Simulation summary

Within DFT-LDA, OsPtRe$_8$ (space group Pm) is found to have a TD-DFT reflectivity R at λ = 58.4 nm of 43.3 %, a TD-DFT reflectivity R at λ = 30.4 nm of 0.29 %, an inverse absorption coefficient α⁻¹ at 58.4 nm from time-dependent density functional theory of 4.0 nm and an inverse absorption coefficient α⁻¹ at 30.4 nm from time-dependent density functional theory of 26.8 nm.